amorphous 3:2:1 indium-gallium-zinc oxide, 102 O atoms, sample 8, generated by quenching, no defect introduced
functional: r2SCAN
remark: not checked against measurements; a learned potential made the glass
standard deviation of the initial-state O 1s core-level shift across atoms: 0.37 eV
most negative initial-state O 1s XPS chemical shift from the mean binding energy: -0.64 eV
largest positive deviation of the initial-state O 1s core-electron binding energy (CEBE) from its mean over the atoms: 1.36 eV